Relaxed structures from a DFT study of an extra O atom in amorphous Cu50Zr50

They can include metastable forms, forms that only their symmetry keeps from distorting, and reference structures, such as a clean host or a free molecule. Many lattices were held, and may come from another functional. Learned potentials proposed many of the starting structures, and made any amorphous part.

A cell of the glass with one added O atom (50 Cu, 1 O and 50 Zr atoms), relaxed in r2SCAN:
101
Lattice="12.0254 -0.0586 -0.1859 -0.0579 12.0572 -0.0387 -0.1866 -0.0387 11.9878" pbc="T T T"
Zr 8.747 0.744 0.193
Cu 8.637 3.442 0.164
Cu 11.605 0.384 0.272
Cu 6.306 2.745 0.289
Cu 3.896 1.913 0.392
Cu 5.814 7.13 0.353
Zr 3.986 4.738 0.582
Cu 3.422 7.336 0.617
Cu 1.234 8.799 0.577
Cu 4.101 9.573 0.686
Zr 8.705 7.931 0.838
Zr 1.294 2.813 1.017
Zr 1.177 5.899 1.1
Zr 2.057 11.363 1.196
Cu 10.478 2.213 1.632
Zr 10.375 4.837 1.56
Zr 6.035 0.295 1.733
Cu 8.078 10.573 1.735
Zr 7.156 5.28 1.821
Zr 11.17 10.073 1.783
Cu 11.372 7.446 1.912
Cu 7.794 2.622 2.324
Zr 6.046 8.76 2.438
Cu 3.083 1.26 2.747
Zr 5.115 3.076 2.675
Cu 4.158 10.733 2.845
Zr 2.264 8.468 2.924
Zr 0.237 0.734 3.208
Zr 9.106 0.598 3.431
Cu 11.835 3.441 3.452
Zr 2.413 4.242 3.54
Zr 4.611 6.267 3.522
Zr 9.281 6.653 3.641
Cu 9.241 3.675 3.98
Cu 11.331 8.651 3.998
Cu 6.491 10.976 4.107
Cu 2.096 11.108 4.114
Zr 8.871 9.67 4.154
Zr 0.365 6.333 4.338
Cu 6.764 1.645 4.465
Cu 11.027 11.041 4.687
Zr 4.398 0.416 4.916
Cu 1.936 1.876 4.875
Zr 6.561 4.293 4.967
Zr 4.394 9.082 5.125
Cu 4.143 2.981 5.217
Zr 7.053 7.558 5.355
Cu 10.83 4.67 5.549
Cu 2.684 6.832 5.482
Zr 11.073 1.894 5.7
Cu 1.141 3.937 5.895
Zr 1.116 9.272 5.903
Cu 8.635 5.447 5.996
Cu 0.988 -0.004 6.194
Zr 8.168 0.063 6.226
Cu 8.421 2.891 6.37
Zr 10.22 7.787 6.431
Cu 4.977 6.738 6.648
Cu 3.195 10.912 6.687
Cu 5.844 10.873 6.703
Cu 8.238 9.551 7.006
Zr 3.552 4.608 7.211
Zr 5.788 1.88 7.278
Zr 10.71 10.916 7.374
Zr 0.707 6.038 7.536
Zr 2.553 1.66 7.628
Zr 6.623 4.916 8.01
Zr 3.039 8.215 7.992
Cu 9.724 1.526 8.053
Cu 0.235 3.317 8.107
Zr 9.886 4.502 8.101
Cu 8.274 6.973 8.063
Zr 6.06 8.743 8.347
Cu 0.182 8.763 8.399
Cu 1.483 10.945 8.436
Cu 0.046 0.965 8.595
O 2.46 5.945 8.824
Zr 4.342 11.413 9.003
Cu 10.842 6.905 9.1
Zr 7.645 11.546 9.094
Zr 7.82 2.608 9.611
Zr 9.127 8.894 9.591
Zr 4.564 2.78 9.829
Zr 4.42 6.019 9.879
Cu 10.176 0.083 10.003
Zr 1.875 4.057 10.085
Cu 6.888 7.246 10.357
Zr 1.533 7.286 10.422
Cu 4.333 8.543 10.477
Zr 1.762 0.908 10.605
Zr 10.848 2.628 10.56
Cu 2.444 10.033 10.626
Cu 11.608 5.203 10.691
Zr 8.925 5.636 10.652
Zr -0.164 10.335 10.673
Cu 6.091 0.703 10.877
Cu 6.411 4.77 11.07
Zr 6.45 9.898 11.387
Cu 10.947 7.669 11.479
Cu 4.056 11.648 11.612
Cu 9.359 10.37 11.67

A cell of the glass with one added O atom (50 Cu, 1 O and 50 Zr atoms), relaxed in r2SCAN:
101
Lattice="12.0254 -0.0586 -0.1859 -0.0579 12.0572 -0.0387 -0.1866 -0.0387 11.9878" pbc="T T T"
Cu 8.648 3.434 0.099
Zr 8.749 0.752 0.195
Cu 6.33 2.786 0.2
Cu 11.6 0.344 0.314
Cu 3.897 1.914 0.33
Cu 5.715 7.193 0.27
Zr 3.917 4.761 0.463
Cu 1.247 8.782 0.614
Cu 4.207 9.508 0.702
Cu 3.387 7.336 0.766
Zr 8.748 7.946 0.788
Zr 1.29 2.818 1.012
Zr 1.141 5.911 1.242
Zr 2.121 11.328 1.207
Cu 10.495 2.225 1.625
Zr 10.295 4.855 1.604
Zr 6.063 0.324 1.736
Zr 7.086 5.361 1.653
Cu 8.076 10.545 1.768
Zr 11.211 10.054 1.85
Cu 11.294 7.42 2.013
Cu 7.829 2.72 2.286
Zr 5.123 3.1 2.522
Zr 6.212 8.54 2.538
Cu 3.128 1.272 2.746
Cu 4.261 10.649 2.802
Zr 2.175 8.507 2.997
Zr 0.295 0.764 3.22
Zr 9.102 0.615 3.388
Cu 11.8 3.464 3.442
Zr 2.379 4.153 3.529
Zr 4.489 6.284 3.483
O 6.74 6.386 3.626
Zr 9.023 6.73 3.618
Cu 9.265 3.673 3.997
Cu 6.552 10.945 4.017
Cu 11.265 8.595 4.091
Cu 2.18 11.161 4.103
Zr 8.882 9.65 4.237
Cu 6.78 1.723 4.4
Zr 0.349 6.313 4.456
Cu 11.028 11.068 4.666
Zr 6.636 4.41 4.788
Zr 4.515 0.356 4.87
Cu 2.06 1.828 4.942
Cu 4.321 2.884 4.989
Zr 4.319 9.127 5.09
Cu 2.673 6.898 5.503
Zr 6.935 7.593 5.545
Cu 10.8 4.659 5.608
Zr 11.041 1.878 5.659
Cu 1.085 3.889 5.894
Zr 1.094 9.357 5.874
Cu 8.638 5.52 6.076
Cu 0.968 0.029 6.199
Zr 8.136 0.106 6.192
Cu 8.414 2.952 6.362
Zr 10.286 7.73 6.56
Cu 4.82 6.811 6.745
Cu 5.868 10.804 6.668
Cu 3.182 11.025 6.673
Zr 3.716 4.498 6.879
Cu 8.275 9.552 7.05
Zr 5.802 1.888 7.214
Zr 10.699 10.913 7.382
Zr 2.56 1.672 7.656
Zr 0.963 5.953 7.681
Cu 9.752 1.524 8.03
Zr 6.629 4.926 7.964
Zr 3.024 8.425 8.019
Cu 0.157 3.252 8.059
Zr 9.929 4.52 8.146
Cu 8.279 6.984 8.122
Cu 0.249 8.752 8.443
Zr 6.092 8.821 8.429
Cu 1.494 10.968 8.451
Cu 0.053 0.943 8.614
Zr 4.37 11.464 9.008
Zr 7.686 11.559 9.093
Cu 10.922 6.875 9.178
Zr 7.827 2.59 9.533
Zr 4.146 5.958 9.636
Zr 9.145 8.887 9.64
Zr 4.579 2.808 9.773
Cu 10.21 0.051 10.014
Zr 1.749 3.943 10.099
Cu 6.811 7.196 10.319
Zr 1.542 7.208 10.486
Cu 4.318 8.48 10.472
Zr 1.749 0.875 10.626
Zr 10.808 2.597 10.558
Cu 2.475 10.027 10.642
Zr 8.868 5.622 10.652
Zr -0.139 10.3 10.699
Cu 6.092 0.714 10.875
Cu 6.256 4.806 10.924
Cu 11.552 5.176 10.855
Zr 6.445 9.939 11.398
Cu 10.963 7.649 11.549
Cu 4.083 11.623 11.647
Cu 9.395 10.382 11.722

A cell of the glass with one added O atom (50 Cu, 1 O and 50 Zr atoms), relaxed in r2SCAN:
101
Lattice="11.9052 -0.1047 -0.1003 -0.1056 11.7879 -0.0798 -0.1024 -0.0806 12.3897" pbc="T T T"
Zr 9.557 4.794 0.199
Cu 5.434 6.561 0.204
Cu 3.682 8.793 0.401
Cu 7.017 4.581 0.492
Cu 9.105 2.127 0.708
Zr 8.037 7.318 0.698
Zr 7.885 10.614 0.657
Zr 6.399 1.865 0.955
Zr 2.457 3.591 1.021
Zr 10.786 8.836 1.133
Zr 1.965 11.103 1.056
Zr 10.796 0.177 1.194
Zr 4.85 11.087 1.505
Cu 5.907 8.623 1.567
Zr 0.621 6.263 1.779
Cu 1.136 1.594 2.089
Zr 3.599 6.596 2.128
Zr 11.282 3.431 2.299
Cu 1.713 8.736 2.292
Cu 3.787 1.687 2.441
Cu 10.046 6.235 2.351
Cu 8.519 0.816 2.749
Zr 5.324 4.296 2.659
Zr 8.208 3.499 3.115
Cu 8.78 8.33 3.116
Cu 0.274 10.917 3.15
Cu 4.072 9.102 3.17
Cu 9.793 10.558 3.488
Zr 7.105 10.347 3.566
Zr 2.258 4.194 3.777
O 7.075 5.293 3.829
Zr 6.202 7.229 3.796
Cu 11.076 1.079 3.863
Zr 11.466 8.322 4.038
Cu 4.017 11.373 4.014
Cu 1.884 7.035 4.221
Zr 5.887 1.663 4.34
Cu 11.67 5.436 4.434
Zr 1.984 0.992 4.51
Cu 2.061 9.942 4.471
Zr 9.032 6.095 4.67
Cu 10.385 3.263 4.783
Cu 4.078 5.713 4.988
Zr 8.799 0.55 5.471
Cu 0.763 3.408 5.76
Zr 6.435 4.528 5.756
Zr 3.763 8.173 5.75
Zr 5.566 10.651 5.944
Zr 11.538 10.845 6.016
Cu 8.421 3.029 6.083
Zr 8.997 9.039 6.091
Cu 6.527 8.054 6.246
Cu 1.149 8.558 6.266
Cu 11.151 1.63 6.446
Cu 4.059 0.927 6.489
Cu 10.99 7.168 6.507
Zr 3.613 3.469 6.615
Zr 1.611 5.877 6.713
Cu 1.665 1.4 7.107
Zr 10.309 4.705 7.106
Cu 8.083 6.517 7.236
Zr 2.525 10.706 7.374
Cu 7.567 10.966 7.481
Zr 6.476 1.806 7.631
Zr 5.264 6.224 7.836
Cu 7.874 4.237 8.233
Cu 2.558 7.984 8.277
Cu 9.767 10.628 8.38
Zr 9.562 1.744 8.501
Zr 5.185 9.191 8.459
Zr 0.56 3.297 8.571
Cu 7.817 8.641 8.628
Zr 0.032 8.956 8.692
Cu 5.019 -0.092 8.781
Cu 9.899 6.995 8.787
Cu 5.479 3.875 8.904
Cu 3.079 4.755 9.008
Zr 0.315 0.196 9.245
Zr 3.182 1.704 9.453
Zr 0.573 6.064 9.59
Cu 10.019 4.526 9.828
Zr 7.41 11.543 9.955
Zr 7.562 6.137 10.176
Zr 3.793 7.178 10.347
Cu 5.593 1.743 10.443
Zr 2.874 10.353 10.46
Zr 7.92 2.879 10.658
Cu 1.956 3.639 10.849
Zr 9.355 9.142 10.759
Cu 9.91 0.132 10.916
Zr 6.149 8.812 11.184
Zr 11.185 2.413 11.342
Cu 10.473 6.787 11.262
Cu 5.213 11.38 11.344
Zr 4.776 4.138 11.39
Cu -0.016 10.687 11.484
Cu 1.488 1.088 11.635
Zr 1.054 8.278 11.755
Cu 0.125 4.937 11.916
Cu 2.451 5.819 12.037
Cu 3.803 1.38 12.251

A cell of the glass after its guest was taken out (50 Cu and 50 Zr atoms), relaxed in r2SCAN:
100
Lattice="11.9052 -0.1047 -0.1003 -0.1056 11.7879 -0.0798 -0.1024 -0.0806 12.3897" pbc="T T T"
Cu 3.962 1.799 0.023
Zr 9.495 4.818 0.17
Cu 5.368 6.706 0.169
Cu 3.624 8.748 0.301
Cu 9.164 2.105 0.595
Zr 7.995 7.439 0.578
Cu 6.932 4.818 0.76
Zr 6.6 1.828 0.886
Zr 7.936 10.599 0.893
Zr 2.201 3.62 0.999
Zr 2.005 10.974 1.071
Zr 10.812 0.13 1.161
Zr 10.7 8.807 1.258
Cu 5.81 8.677 1.596
Zr 4.842 11.284 1.603
Zr 0.331 6.218 1.843
Cu 1.081 1.522 2.095
Zr 3.487 6.585 2.089
Cu 1.507 8.63 2.249
Zr 11.12 3.308 2.316
Cu 9.692 6.109 2.444
Cu 3.581 1.607 2.54
Zr 5.011 3.907 2.56
Cu 8.599 0.89 2.792
Cu 3.799 9.204 2.842
Cu 0.191 10.882 3.138
Zr 8.078 3.63 3.179
Zr 6.491 6.56 3.159
Cu 8.695 8.268 3.211
Cu 9.702 10.514 3.496
Zr 6.933 10.141 3.662
Zr 2.076 4.21 3.762
Cu 11.052 1.015 3.918
Zr 11.38 8.316 4.138
Cu 1.843 7.048 4.18
Cu 4.076 11.182 4.256
Zr 5.929 1.533 4.359
Cu 1.968 9.914 4.384
Zr 1.971 0.912 4.537
Cu 11.618 5.416 4.502
Cu 4.107 5.761 4.737
Cu 10.399 3.218 4.848
Zr 9.033 6.115 4.924
Zr 3.985 8.327 5.388
Zr 8.767 0.455 5.528
Zr 6.368 4.529 5.461
Cu 6.598 7.73 5.61
Cu 0.784 3.402 5.841
Zr 11.539 10.803 6.05
Cu 8.394 3.025 6.081
Cu 1.284 8.543 6.208
Zr 8.862 9.078 6.22
Zr 5.89 10.782 6.152
Cu 11.189 1.584 6.48
Zr 3.674 3.424 6.452
Cu 4.16 0.903 6.583
Zr 1.745 5.921 6.633
Cu 11.076 7.216 6.586
Cu 1.738 1.395 7.118
Zr 10.363 4.723 7.174
Zr 2.633 10.657 7.287
Cu 7.962 6.693 7.379
Zr 5.227 6.141 7.537
Zr 6.487 1.879 7.718
Cu 7.632 11.087 7.937
Cu 7.851 4.344 8.134
Cu 2.806 8.006 8.05
Zr 5.439 8.944 8.338
Cu 9.888 10.642 8.448
Zr 9.576 1.737 8.527
Zr 0.596 3.291 8.592
Zr 0.193 8.953 8.66
Cu 9.934 7.04 8.829
Cu 8.025 8.76 8.815
Cu 3.116 4.703 8.869
Cu 5.081 11.524 8.855
Cu 5.505 3.998 9.001
Zr 0.431 0.198 9.245
Zr 3.29 1.67 9.427
Zr 0.683 6.081 9.543
Cu 10.089 4.583 9.844
Zr 7.404 6.295 10.102
Zr 3.898 7.104 10.186
Zr 2.859 10.197 10.315
Zr 7.511 0.006 10.495
Cu 5.621 1.88 10.489
Zr 7.943 3.095 10.59
Cu 2.041 3.684 10.804
Cu 10.045 0.168 10.873
Zr 9.432 9.269 10.901
Zr 6.011 9.057 11.24
Cu 10.448 6.815 11.258
Zr 11.27 2.427 11.363
Cu 4.885 11.561 11.399
Zr 4.803 4.22 11.504
Cu 0.068 10.664 11.454
Cu 1.632 1.042 11.643
Zr 0.963 8.195 11.769
Cu 0.129 4.994 11.867
Cu 2.489 5.876 12.045

A cell of the glass with one added O atom (50 Cu, 1 O and 50 Zr atoms), relaxed in r2SCAN:
101
Lattice="11.9052 -0.1047 -0.1003 -0.1056 11.7879 -0.0798 -0.1024 -0.0806 12.3897" pbc="T T T"
Cu 3.89 1.368 -0.038
Zr 9.445 4.877 0.173
Cu 5.479 6.714 0.288
Cu 3.732 8.913 0.48
Cu 6.881 4.805 0.771
Zr 8.103 7.424 0.781
Zr 2.21 3.599 0.939
Cu 9.118 2.372 1.031
Zr 1.843 11.005 1.013
Zr 10.824 0.225 1.096
Zr 6.523 1.863 1.233
Zr 7.938 10.551 1.225
Zr 10.801 9.001 1.332
Cu 5.894 8.724 1.745
Zr 0.388 6.293 1.759
Zr 3.434 6.538 1.955
Zr 4.765 11.172 2.008
Cu 1.201 1.546 2.144
Zr 11.186 3.43 2.343
Cu 1.63 8.688 2.28
Cu 3.717 1.785 2.373
Cu 9.868 6.241 2.5
Zr 4.989 4.08 2.728
O 6.851 0.209 2.798
Zr 8.018 3.99 3.198
Cu 3.913 8.967 3.162
Cu 0.226 10.921 3.209
Cu 8.714 8.334 3.271
Zr 6.314 6.788 3.493
Zr 8.779 1.077 3.589
Zr 2.091 4.169 3.749
Cu 9.762 10.461 3.717
Cu 11.592 1.278 4.007
Zr 6.834 10.099 4.092
Cu 1.957 7.04 4.199
Zr 11.535 8.244 4.181
Zr 2.417 0.725 4.427
Zr 5.818 1.51 4.487
Cu 11.614 5.402 4.489
Cu 2.021 9.832 4.491
Cu 10.21 3.303 4.773
Cu 4.057 5.72 4.882
Zr 9.058 6.257 4.936
Cu 4.301 10.801 4.875
Zr 6.511 4.475 5.638
Cu 0.677 3.269 5.687
Zr 3.893 8.237 5.76
Cu 8.28 2.497 5.977
Cu 6.596 7.908 5.986
Zr 11.624 10.901 5.975
Cu 8.938 0.026 6.11
Zr 9.089 9.028 6.259
Cu 10.928 1.613 6.404
Cu 1.229 8.502 6.38
Zr 3.671 3.398 6.466
Cu 4.181 0.817 6.687
Zr 1.652 5.776 6.674
Cu 11.106 7.09 6.674
Zr 6.404 10.922 6.686
Cu 1.659 1.328 6.963
Zr 10.186 4.661 7.128
Cu 7.923 6.583 7.436
Zr 2.613 10.616 7.502
Zr 5.135 6.041 7.682
Zr 6.251 2.033 7.861
Cu 9.718 10.738 8.219
Cu 7.769 4.278 8.25
Cu 2.572 7.883 8.359
Zr 9.402 1.799 8.456
Zr 0.435 3.217 8.46
Zr 5.41 8.847 8.523
Cu 8.015 8.772 8.728
Zr -0.083 9.015 8.721
Cu 9.842 6.984 8.885
Cu 4.872 11.539 8.941
Cu 2.984 4.754 9.009
Zr 0.439 0.248 9.219
Cu 5.388 4.017 9.261
Zr 3.233 1.799 9.399
Zr 0.508 6.04 9.54
Zr 7.392 11.404 9.57
Cu 9.906 4.537 9.834
Zr 7.356 6.299 10.202
Zr 3.951 7.146 10.401
Cu 10.083 0.006 10.562
Cu 5.561 1.689 10.604
Zr 3.087 10.517 10.621
Zr 7.748 3.043 10.725
Cu 1.741 3.527 10.75
Zr 9.344 9.198 10.978
Zr 11 2.395 11.331
Cu 10.533 6.874 11.338
Zr 6.139 9.025 11.416
Cu 0.021 10.613 11.404
Cu 1.446 1.107 11.671
Zr 4.678 4.076 11.708
Zr 1.155 8.211 11.7
Cu 2.312 5.704 11.804
Cu 5.585 11.549 11.802
Cu 8.237 0.593 11.925
Cu -0.009 4.91 11.872

A cell of the glass after its guest was taken out (50 Cu and 50 Zr atoms), relaxed in r2SCAN:
100
Lattice="11.9052 -0.1047 -0.1003 -0.1056 11.7879 -0.0798 -0.1024 -0.0806 12.3897" pbc="T T T"
Zr 9.413 4.832 0.19
Cu 5.499 6.715 0.256
Cu 3.717 8.899 0.454
Cu 6.856 4.797 0.782
Zr 8.133 7.425 0.751
Zr 2.193 3.603 0.931
Zr 1.866 11.013 1.032
Zr 10.81 0.227 1.121
Zr 6.442 1.926 1.123
Cu 9.081 2.312 1.053
Zr 7.943 10.479 1.26
Zr 10.798 8.997 1.368
Cu 5.865 8.704 1.705
Zr 0.378 6.289 1.77
Zr 3.434 6.536 1.943
Zr 4.741 11.177 1.984
Cu 1.199 1.554 2.146
Zr 11.169 3.423 2.342
Cu 1.614 8.685 2.283
Cu 3.716 1.784 2.35
Cu 9.848 6.197 2.505
Zr 4.978 4.069 2.717
Cu 3.899 8.977 3.138
Zr 7.996 3.931 3.224
Cu 0.216 10.929 3.222
Cu 8.74 8.307 3.278
Zr 6.359 6.732 3.379
Zr 8.807 1.085 3.675
Zr 2.099 4.184 3.75
Cu 9.746 10.45 3.756
Cu 11.594 1.287 4.009
Zr 6.832 10.046 4.074
Cu 1.965 7.046 4.192
Zr 11.533 8.248 4.204
Zr 2.41 0.756 4.434
Zr 5.812 1.576 4.509
Cu 11.627 5.412 4.499
Cu 2.022 9.851 4.482
Cu 10.237 3.324 4.793
Cu 4.309 10.823 4.834
Cu 4.084 5.737 4.87
Zr 9.06 6.239 4.946
Cu 0.697 3.273 5.692
Zr 6.507 4.516 5.66
Zr 3.913 8.251 5.727
Cu 6.592 7.792 5.913
Cu 8.297 2.546 6.004
Zr 11.611 10.898 5.992
Cu 8.951 0.048 6.179
Zr 9.052 9.029 6.293
Cu 10.944 1.621 6.408
Cu 1.253 8.516 6.372
Zr 3.669 3.407 6.482
Zr 6.397 10.935 6.633
Cu 4.181 0.819 6.678
Zr 1.655 5.807 6.664
Cu 11.111 7.12 6.677
Cu 1.657 1.324 6.971
Zr 10.201 4.695 7.153
Cu 7.92 6.596 7.474
Zr 2.623 10.618 7.483
Zr 5.103 6.059 7.696
Zr 6.273 2.016 7.838
Cu 7.785 4.265 8.248
Cu 2.604 7.905 8.346
Cu 9.747 10.734 8.257
Zr 9.43 1.818 8.463
Zr 0.448 3.22 8.457
Zr 5.448 8.845 8.488
Zr -0.053 9.013 8.724
Cu 8.05 8.777 8.782
Cu 9.861 6.993 8.901
Cu 4.882 11.525 8.923
Cu 2.987 4.762 9.031
Zr 0.442 0.239 9.235
Cu 5.404 4.005 9.218
Zr 3.23 1.785 9.385
Zr 7.403 11.431 9.543
Zr 0.523 6.042 9.555
Cu 9.911 4.545 9.856
Zr 7.362 6.275 10.203
Zr 3.957 7.181 10.408
Cu 10.064 0.057 10.59
Cu 5.55 1.675 10.575
Zr 3.073 10.495 10.592
Zr 7.751 3.001 10.72
Cu 1.736 3.52 10.751
Zr 9.387 9.229 11.006
Cu 10.497 6.852 11.348
Zr 11.01 2.399 11.366
Zr 6.172 9.041 11.382
Cu 0.014 10.636 11.429
Cu 1.437 1.097 11.674
Zr 4.657 4.097 11.65
Zr 1.116 8.22 11.725
Cu 2.307 5.718 11.804
Cu 5.541 11.53 11.775
Cu -0.022 4.915 11.886
Cu 8.175 0.508 11.974
Cu 3.772 1.312 12.309

A cell of the glass with one added O atom (50 Cu, 1 O and 50 Zr atoms), relaxed in r2SCAN:
101
Lattice="11.993 0.1095 0.2835 0.109 12.251 -0.2361 0.2829 -0.2398 11.8482" pbc="T T T"
Zr 8.106 7.7 0.108
Zr 11.717 8.491 0.44
Zr 4.193 2.651 0.723
O 2.546 4.16 0.705
Cu 2.215 0.281 0.775
Cu 8.579 3.78 0.783
Zr 0.872 5.568 0.848
Cu 10.161 5.942 0.845
Zr 6.325 10.546 1.052
Zr 7.054 1.453 1.299
Zr 9.384 10.359 1.34
Cu 2.347 8.074 1.547
Cu 3.596 10.292 1.458
Cu 1.091 10.438 1.57
Cu 4.453 0.226 1.908
Zr 3.891 5.566 1.88
Cu 0.204 1.028 1.976
Cu 9.707 0.847 2.116
Cu 6.335 6.516 2.114
Zr 10.829 3.468 2.176
Cu 6.338 3.84 2.224
Cu 4.891 8.429 2.379
Cu 9.841 7.846 2.496
Zr 1.716 3.23 2.821
Zr 8.594 5.534 2.937
Zr 2.286 12.193 3.219
Cu 8.326 2.718 3.293
Cu 11.249 11.467 3.298
Cu 11.352 5.89 3.441
Cu 1.747 6.332 3.375
Zr 7.384 8.701 3.418
Cu 4.286 3.342 3.525
Zr 12.09 8.756 3.538
Cu 5.2 10.692 3.604
Zr 8.124 11.927 3.587
Zr 3.024 9.079 4.1
Zr 5.357 1.123 4.158
Cu 4.749 6.963 4.397
Cu 9.839 9.783 4.351
Zr 10.866 1.656 4.593
Zr 6.372 4.821 4.711
Cu 9.506 4.174 5.077
Zr 3.115 4.967 5.321
Zr 9.841 7.043 5.349
Cu 3.709 11.55 5.52
Zr 2.462 1.893 5.621
Zr 12.135 4.29 5.587
Cu 5.355 9.058 5.621
Cu 7.03 7.237 5.664
Zr 7.831 2.029 5.808
Zr 0.895 7.343 5.768
Zr 0.896 10.677 5.765
Cu 5.106 3.032 6.029
Cu 8.185 9.413 5.999
Zr 6.551 11.419 6.136
Zr 9.778 11.864 6.28
Cu 3.333 7.909 6.655
Cu 12.049 1.272 6.842
Zr 8.155 5.446 7.343
Zr 5.038 6.032 7.287
Zr 10.667 9.022 7.353
Cu 1.979 0.198 7.744
Cu 2.143 5.603 7.735
Zr 4.664 0.998 7.838
Zr 9.952 2.882 7.786
Cu 3.7 3.659 7.821
Zr 3.685 10.217 7.933
Zr 11.21 5.883 8.036
Zr 6.63 8.644 8.076
Zr 1.199 3.006 8.328
Cu 8.621 10.57 8.309
Cu 7.778 0.93 8.377
Zr 6.427 3.442 8.523
Zr 1.296 7.925 8.832
Cu 0.93 10.526 8.758
Cu 6.4 11.341 8.89
Cu 8.89 7.564 9.065
Cu 4.058 7.682 9.178
Zr 11.191 0.551 9.288
Cu 6.461 6.267 9.563
Cu 3.644 2.166 9.903
Cu 8.751 5.158 9.935
Cu 1.025 5.338 9.972
Cu 2.083 0.151 10.1
Cu 5.286 9.582 10.228
Zr 10.522 9.641 10.197
Cu 8.534 2.559 10.293
Cu 6.255 1.675 10.459
Zr 3.693 4.763 10.472
Cu 10.778 6.774 10.482
Cu 7.698 9.52 10.473
Zr 8.626 12.064 10.597
Zr 10.922 3.891 10.719
Zr 4.735 12.012 10.804
Zr 2.585 9.755 10.967
Cu 2.492 7.044 11.083
Zr 1.412 2.4 11.569
Zr 6.639 4.574 11.636
Zr 5.129 7.478 11.668
Cu 10.292 1.607 11.813
Zr 11.983 11.697 11.782

A cell of the glass after its guest was taken out (50 Cu and 50 Zr atoms), relaxed in r2SCAN:
100
Lattice="11.993 0.1095 0.2835 0.109 12.251 -0.2361 0.2829 -0.2398 11.8482" pbc="T T T"
Zr 8.129 7.694 0.152
Zr 11.732 8.373 0.463
Zr 4.135 2.752 0.696
Cu 2.161 0.241 0.797
Cu 8.607 3.763 0.781
Zr 1 5.433 0.828
Cu 10.232 5.93 0.859
Zr 6.315 10.615 1.093
Zr 6.967 1.497 1.308
Zr 9.423 10.349 1.366
Cu 3.579 10.325 1.495
Cu 1.033 10.408 1.536
Cu 2.372 8.073 1.552
Cu 4.353 0.313 1.937
Zr 3.967 5.622 1.862
Cu 0.122 0.934 1.971
Cu 9.632 0.848 2.07
Cu 6.373 6.552 2.117
Zr 10.872 3.441 2.163
Cu 6.36 3.896 2.224
Cu 4.897 8.457 2.374
Cu 9.828 7.861 2.514
Zr 1.737 3.091 2.831
Zr 8.61 5.525 2.925
Cu 8.318 2.718 3.284
Cu 11.347 5.931 3.326
Zr 2.19 12.109 3.261
Cu 1.742 6.304 3.36
Zr 7.37 8.736 3.439
Cu 11.218 11.454 3.35
Cu 4.317 3.348 3.491
Zr 12.114 8.745 3.547
Cu 5.189 10.689 3.636
Zr 8.106 11.935 3.605
Zr 3.034 9.038 4.128
Zr 5.329 1.102 4.178
Cu 4.832 6.983 4.396
Cu 9.838 9.761 4.373
Zr 10.821 1.667 4.59
Zr 6.405 4.803 4.749
Cu 9.491 4.168 5.081
Zr 3.147 4.973 5.281
Zr 9.868 7.038 5.319
Zr 12.137 4.332 5.477
Cu 3.695 11.532 5.533
Zr 2.439 1.873 5.613
Cu 7.067 7.266 5.681
Cu 5.354 9.073 5.664
Zr 7.827 2.029 5.809
Zr 0.895 7.331 5.776
Zr 0.873 10.593 5.797
Cu 5.107 2.984 6.005
Cu 8.166 9.442 6.017
Zr 6.524 11.453 6.187
Zr 9.763 11.852 6.28
Cu 3.314 7.927 6.684
Cu 12.03 1.248 6.809
Zr 5.069 6.068 7.242
Zr 8.186 5.477 7.33
Zr 10.624 8.989 7.381
Cu 1.924 0.17 7.721
Cu 2.154 5.609 7.7
Zr 9.968 2.901 7.776
Cu 3.704 3.672 7.759
Zr 4.556 1.029 7.903
Zr 11.233 5.857 8.018
Zr 3.664 10.24 7.963
Zr 6.618 8.692 8.11
Zr 1.201 3.006 8.299
Cu 8.609 10.605 8.343
Cu 7.81 0.942 8.395
Zr 6.459 3.452 8.481
Zr 1.292 7.905 8.845
Cu 0.915 10.506 8.778
Cu 6.387 11.406 8.939
Cu 8.845 7.563 9.112
Cu 4.077 7.699 9.184
Zr 11.16 0.52 9.255
Cu 6.483 6.28 9.547
Cu 3.616 2.269 9.937
Cu 8.769 5.147 9.916
Cu 1.061 5.33 9.963
Cu 2.116 0.127 10.071
Zr 3.831 4.886 10.238
Zr 10.508 9.606 10.212
Cu 8.545 2.56 10.296
Cu 5.276 9.641 10.252
Cu 6.24 1.712 10.442
Cu 10.766 6.755 10.455
Cu 7.687 9.525 10.518
Zr 10.947 3.894 10.71
Zr 8.629 12.068 10.652
Zr 4.706 12.058 10.856
Zr 2.6 9.696 10.998
Cu 2.535 6.998 11.11
Zr 1.392 2.307 11.551
Zr 6.669 4.563 11.61
Zr 5.172 7.523 11.661
Zr 11.978 11.663 11.723
Cu 10.332 1.604 11.786
